Computed values

Li-Mn-Ga compound Li₃MnGa₄ in I4/mmm, (0 0 1)-oriented surface | r2SCAN | surface energy 0.9 J/m2
silver zinc indium telluride AgZnInTe₃ in Cm | HSE06+D3 | computed least direct gap 1.14 eV | computed band gap with spin-orbit coupling 0.98 eV | density 6.06 g/cm³ | energy above competing phases 14 meV/atom
InSbO₃ in R3̄ | vdW-DF-cx | energy of formation -1.3 eV/atom
Li5ScO4 in P2/m | HSE06 | computed band gap 5.7 eV
Ga₂GeS in I4̄2d, (1 1 0)-oriented surface | the study of adsorption in HSE06 (starting from r2SCAN+rVV10's structures) | adsorption energy of CO by HSE06 -0.20 eV
strontium tantalum oxynitride in P4/mmm | r2SCAN+rVV10 | density 8.00 g/cm³ | energy above competing phases 66 meV/atom | cohesive energy 6.83 eV/atom
Ba-Pb-Bi compound BaPb₂Bi₂ in R3̄m, (0001)-oriented surface | r2SCAN (remark: on (0001), next to Ba, Bi and Pb) | energy of H2's fragments side by side in r2SCAN 1.55 eV
lithium monouranate in Pnma | r2SCAN | energy of formation -2.9 eV/atom; vs lab value: formation enthalpy = -463.31 kcal/mol (α, 298 K, solution-reaction calorimetry)
SrPbLa₈Si₆O₂₆ in P3, gap: HSE06, wavelength: 589, thickness: 500 | r2SCAN with independent particles and HSE06's gap, at 589 nm | refractive index at 589 nm, if that lies below the direct gap 1.88 | birefringence at 589 nm, if that lies below the direct gap 0.011
InV3O9 in C2/c | r2SCAN | energy of a vacancy of O in a face 3.35 eV
sodium indium sulfide NaInS₂ in R3̄m, start: r²SCAN | G0W0 from r2SCAN | least direct gap by G0W0 from r2SCAN 3.65 eV | excess of the least direct gap over the band gap by G0W0 from r2SCAN 0.26 eV
hafnium zinc nitride Hf₂ZnN in Cmcm, (1 5 0)-oriented surface | RPBE | adsorption energy of N by RPBE -2.67 eV
ZnAlAsTe in R3m | HSE06 | computed least direct gap 1.93 eV | computed band gap with spin-orbit coupling 1.66 eV
KTe₂F₉ in P1̄, (1 1̄ 0)-oriented surface | r2SCAN+rVV10 | surface energy 0.2 J/m2
samarium zinc phosphide SmZn₃P₃ in P6₃/mmc | a search for surface states (r2SCAN) (remark: 4f levels left out) | computed reach of empty surface states into the gap 0.00 eV | computed reach of filled surface states into the gap 0.05 eV | computed part of the gap that surface states fill 0.05 eV
Ag₂HgGeTe₂S₂ in C2 | r2SCAN+rVV10 | net moment 0.0 μB/atom